Compound	Space group	Case	Functional	Remark	Result
monoclinic hafnia	P2₁/c	hydrogen interstitial defect adjacent to a hafnium-site vacancy (Hᵢ–V_{Hf}), energetically preferred configuration in each charge state	r²SCAN	not checked against measurements	lowest eigenvalue of the elastic dipole tensor in charge state -3, with the Fermi level at the VBM (positive for lattice expansion) 1.8 eV; intermediate principal component of the defect elastic dipole in charge state -3, Fermi energy at the valence-band maximum, positive for a defect that expands the host 4.9 eV; most positive principal value of the elastic dipole tensor for charge state -3, Fermi level pinned at the VBM (positive for an expansive defect) 16.6 eV
4H-silicon carbide	-	carbon-site vacancy adjacent to phosphorus at the carbon position (VC–PC), energetically preferred configuration in each charge state	HSE06	not checked against measurements	lowest eigenvalue of the elastic dipole tensor in charge state +2, with the Fermi level at the VBM (positive for lattice expansion) 6.8 eV; intermediate principal component of the defect elastic dipole in charge state +2, Fermi energy at the valence-band maximum, positive for a defect that expands the host 11.8 eV; most positive principal value of the elastic dipole tensor for charge state +2, Fermi level pinned at the VBM (positive for an expansive defect) 24.3 eV
silicon (Si)	-	fluorine interstitial defect adjacent to a monovacancy (Fᵢ–V_{Si}), energetically preferred configuration in each charge state	HSE06	the spin is unsure	lowest eigenvalue of the elastic dipole tensor in charge state -1, with the Fermi level at the VBM (positive for lattice expansion) -4.1 eV; intermediate principal component of the defect elastic dipole in charge state -1, Fermi energy at the valence-band maximum, positive for a defect that expands the host -4.1 eV; most positive principal value of the elastic dipole tensor for charge state -1, Fermi level pinned at the VBM (positive for an expansive defect) 6.1 eV
wurtzite AlN	P63mc	Zr on Al's site next to interstitial H, in its lowest form at each charge	HSE06	not checked against measurements	lowest eigenvalue of the elastic dipole tensor in charge state 0 (positive for lattice expansion) 13.2 eV; intermediate principal elastic dipole component, charge 0 (sign convention: positive = expansive) 13.9 eV; P1 in the 0 charge state (elastic dipole principal values ordered P1 ≥ P2 ≥ P3, positive for dilatation of the crystal) 18.0 eV
θ-aluminum oxide	C2/m	fluorine at the oxygen position (FO), energetically preferred configuration in each charge state	HSE06	not checked against measurements	lowest eigenvalue of the elastic dipole tensor in charge state -1, with the Fermi level at the VBM (positive for lattice expansion) -0.8 eV; intermediate principal component of the defect elastic dipole in charge state -1, Fermi energy at the valence-band maximum, positive for a defect that expands the host 7.2 eV; most positive principal value of the elastic dipole tensor for charge state -1, Fermi level pinned at the VBM (positive for an expansive defect) 18.2 eV
InGaZnO4	P2/m	Hg on Ga's site, with its cations ordered, in its lowest form at each charge	HSE06	the supercell may bias an open shell's anisotropy; not checked against measurements	lowest eigenvalue of the elastic dipole tensor in charge state 0 (positive for lattice expansion) 10.5 eV; intermediate principal elastic dipole component, charge 0 (sign convention: positive = expansive) 13.2 eV; P1 in the 0 charge state (elastic dipole principal values ordered P1 ≥ P2 ≥ P3, positive for dilatation of the crystal) 14.4 eV
gallium(III) nitride (GaN)	-	native nitrogen interstitial (Nᵢ), energetically preferred configuration in each charge state	DD-r2SCAN	not checked against measurements	lowest eigenvalue of the elastic dipole tensor in charge state -1, with the Fermi level at the VBM (positive for lattice expansion) 11.3 eV; intermediate principal component of the defect elastic dipole in charge state -1, Fermi energy at the valence-band maximum, positive for a defect that expands the host 12.8 eV; most positive principal value of the elastic dipole tensor for charge state -1, Fermi level pinned at the VBM (positive for an expansive defect) 23.8 eV
zinc blende SiGe	-	oxygen interstitial defect adjacent to a fluorine interstitial defect (Oᵢ–Fᵢ), alloy with ordered site occupancies, energetically preferred defect structure taken separately for each charge	HSE06	not checked against measurements	lowest eigenvalue of the elastic dipole tensor in charge state -1, with the Fermi level at the VBM (positive for lattice expansion) 2.6 eV; intermediate principal component of the defect elastic dipole in charge state -1, Fermi energy at the valence-band maximum, positive for a defect that expands the host 4.7 eV; most positive principal value of the elastic dipole tensor for charge state -1, Fermi level pinned at the VBM (positive for an expansive defect) 17.3 eV
monoclinic HZO (HfZrO₄)	Pc	tungsten at the hafnium position adjacent to fluorine at the oxygen position (WHf–FO), alloy with ordered site occupancies, energetically preferred defect structure taken separately for each charge	HSE06	the supercell may bias an open shell's anisotropy; not checked against measurements	lowest eigenvalue of the elastic dipole tensor in charge state +1, with the Fermi level at the VBM (positive for lattice expansion) -6.7 eV; intermediate principal component of the defect elastic dipole in charge state +1, Fermi energy at the valence-band maximum, positive for a defect that expands the host -1.8 eV; most positive principal value of the elastic dipole tensor for charge state +1, Fermi level pinned at the VBM (positive for an expansive defect) 0.3 eV
beta-silicon nitride	-	niobium at the silicon position (NbSi), energetically preferred configuration in each charge state	r²SCAN	the supercell may bias an open shell's anisotropy; not checked against measurements	lowest eigenvalue of the elastic dipole tensor in charge state 0 (positive for lattice expansion) 10.4 eV; intermediate principal elastic dipole component, charge 0 (sign convention: positive = expansive) 18.4 eV; P1 in the 0 charge state (elastic dipole principal values ordered P1 ≥ P2 ≥ P3, positive for dilatation of the crystal) 22.9 eV
monoclinic gallium(III) oxide	-	native oxygen interstitial adjacent to aluminum at the gallium position (Oᵢ–Al_{Ga}), energetically preferred configuration in each charge state	DD-r2SCAN	not checked against measurements	lowest eigenvalue of the elastic dipole tensor in charge state -2, with the Fermi level at the VBM (positive for lattice expansion) -7.0 eV; intermediate principal component of the defect elastic dipole in charge state -2, Fermi energy at the valence-band maximum, positive for a defect that expands the host 14.1 eV; most positive principal value of the elastic dipole tensor for charge state -2, Fermi level pinned at the VBM (positive for an expansive defect) 19.5 eV
α-quartz silicon dioxide	-	tellurium at the oxygen position (TeO), energetically preferred configuration in each charge state	HSE06	the supercell may bias an open shell's anisotropy; not checked against measurements	lowest eigenvalue of the elastic dipole tensor in charge state +1, with the Fermi level at the VBM (positive for lattice expansion) 1.7 eV; intermediate principal component of the defect elastic dipole in charge state +1, Fermi energy at the valence-band maximum, positive for a defect that expands the host 4.7 eV; most positive principal value of the elastic dipole tensor for charge state +1, Fermi level pinned at the VBM (positive for an expansive defect) 14.4 eV